Computed values

formula; system; method; remark; vertical level above valence band of In0.5Ga0.5As (charge -1 to 0) [eV]; relaxation energy after the vertical transition (charge -1 to 0) [eV]; mass-weighted displacement ΔQ between the charge states (0/-1) [amu^½ Å]
In vacancy near the Al₂O₃/As-terminated In₀.₅Ga₀.₅As(001) interface; 8.4 Å deep in In₀.₅Ga₀.₅As at the lower interface 2, As-terminated In₀.₅Ga₀.₅As(001)/Al₂O₃, 4 As neighbours; HSE06; "one site in one model; a metastable level; the defect moves or rebonds away from this site; a broken-symmetry spin state; this method missed its lab check; includes rebonding"; -0.14; 0.32; 25.4